gaseous CHFBrI, name: bromofluoroiodomethane | binary-encounter-Bethe (BEB) theory on Hartree-Fock orbitals with an ωB97M-V threshold (remark: not checked against measurements) | peak electron-impact total ionization cross section (TICS) 11.4 Å² | electron energy E_max at peak ionization cross section 68 eV
Pb2ZrTiO6 (R3m), Bi on Pb's site, on the 3a site with 9 O neighbours at a mean 2.77 Å | r2SCAN (remark: this charge state isn't settled) | shortest Bi–O bond length, q = +3 2.20 Å | off-center distance of the Bi dopant, charge state +3 0.26 Å | shortest Bi–O bond length, q = +1 2.17 Å | off-center distance of the Bi dopant, charge state +1 0.35 Å | shortest Bi–O bond length, q = 0 2.23 Å | off-center distance of the Bi dopant, charge state 0 0.43 Å
TiO₂ in its rutile form, (111) film strained 50% of the way to the lattice of WO2, space group C2/c, the ideal rutile cell's axes a ≤ b, single domain at 0 K and fixed strain | LDA (remark: the same calculation in r2SCAN+rVV10 missed its lab check; undoped rutile TiO2 comes out much too soft) | average total (electronic + ionic) dielectric constant 146 | total (electronic + ionic) out-of-plane dielectric constant 162 | static dielectric tensor component εaa 96.6 | static relative permittivity along the b axis 96.6 | static relative permittivity along the c axis 243
amorphous HfO2 with 6.7 F per nm², reaction Hf* + 4 F* + pyridine(g) → Hf vacancy + HfF4(py)(g) (py = pyridine) at a top Hf atom (originally bonded to 5 F and 1 O), 1.19 nm² cell | ωB97M-V//r²SCAN+rVV10 (remark: not checked against measurements; one patch of a glass that a learned potential made; the surface is metastable, as it has a lower form) | overall reaction energy per atom removed 3.30 eV
glassy Ta₂O₅, reaction Ta-O + NH3 → Ta-NH2 + H-O of one molecule with one Ta-O bond, at one 2.04 Å bond picked for a low transition state, with the attacked Ta bonded to 6 O, and the leaving O to 2 Ta at an angle of 110° to the bond, with the molecule beside it, before it reacts | r²SCAN+rVV10 (remark: a learned potential made the glass; other bonds change too) | r(Ta_attacked–O_leaving) 2.04 Å | Ta–N_mol distance at the attacked Ta 4.24 Å | N–H distance (N from the molecule, H the transferred atom) 1.03 Å | distance between the leaving O and the transferred H 3.04 Å
fluorinated bixbyite In₂O₃(111) with 3.4 F/nm², reaction In* + F* + Zn(C2H5)2(g) → In(C2H5)* + ZnF(C2H5)(g) at a top In atom (originally bonded to 3 O and 3 F), 1.78 nm² cell | r²SCAN+rVV10 (remark: not checked against measurements; a state may be metastable) | ligand uptake energy (negative = exothermic) 0.77 eV
AuAl (P2₁/m), off-center O_Au, the 2e Au site whose nearest neighbor is Al at 2.59 Å, cell with β = 92° | LAK + defect scattering theory (remark: not checked against measurements) | Δρ0,avg/c in the dilute limit 19.2 μΩ cm per at.%
quartz (silicon dioxide) (P3₂21), Sn-H pair (Sn(Si)–Hᵢ), charge 0, spin 1/2, about C1 symmetry, nucleus: O with 2 Si at 1.62 Å, 2.97 Å from the atom with the most spin | HSE06 | site-projected net spin of p character (PAW sphere) 0.031 electrons